Simulation summary

## HgGeNAs (space group P3m1), (11-20) surface, 7.7 Å film
PBEsol+D3(BJ) results
electron affinity: 4.27 eV

## Sc₂GaN₃(10-10) slab (space group P-3m1), film 8.1 angstroms in thickness
PBEsol results
electron affinity: 3.43 eV

## Ga₂AlSbAs₂(100) slab (space group I-4m2), film 8.2 angstroms in thickness
r2SCAN+D3(BJ) results
electron affinity: 3.97 eV

## As₂Se₃ (space group P2₁/c), 2D slab, 1 monolayer
PBE+D3(BJ) results
electron affinity: 3.78 eV